DFT results

Calculations on the reaction Mo((CH3)3CN)2(N(CH3)2)(NH)* → Mo((CH3)3CN)2(N(CH3)2)* + NH* on Mo/N-terminated β-Mo2N(001) with harmonic transition-state theory on r2SCAN+rVV10//rev-vdW-DF2 (remark: the same calculation in rev-vdW-DF2 missed its lab check on barriers; the program warned about an electronic state) yield a 200 °C forward rate constant, log10(k/s⁻¹) of 0.4, a 300 °C forward rate constant, log10(k/s⁻¹) of 2.6, a 400 °C forward rate constant, log10(k/s⁻¹) of 4.1 and a log10(k_rev/s⁻¹) at 300 °C, per site at unit coverages of 4.0.

With r2SCAN, we obtain for C54 TiSi2 with As substituted on Si sites at the (011) twin boundary (one solute atom per 1.13 nm², with a the shortest axis and c the longest) (remark: not checked against measurements) a Rice-Wang embrittlement energy per solute atom, signed negative for embrittlers and positive for cohesion enhancers, solute not redistributed after cleavage of -0.81 eV, a W_sep(segregated) − W_sep(clean), as-cleaved solute position of -0.11 J/m^2 and a FS segregation energy of the solute from a substitutional site in bulk TiSi2, solute remaining at the site exposed by cleavage (negative = bound) of -0.82 eV.

Calculations on on Rh(111), the step Rh(cyclo-CH2CHCHCHCHCH)(a) → Rh(a) + cyclo-CH2CHCHCHCHCH(a) with RPBE//rev-vdW-DF2 (remark: DFT didn't follow the whole path) yield an Ea from the adsorbed reactant of 0.73 eV.

Calculations on interstitial H in a non-crystalline In-Ga-Zn mixed oxide (In:Ga:Zn = 2:1:2 by moles of metal) (161-atom sample no. 7) with HISS + transition-state theory with r2SCAN prefactors (remark: a learned potential made the glass; the activation energy is too high, to judge by measurements) yield an Arrhenius Ea of defect diffusivity D, charge +1, 100–400 °C of 1.55 eV and a common logarithm of the pre-exponential diffusion constant D₀ in cm² s⁻¹, charge state +1, 100 to 400 °C of -0.7.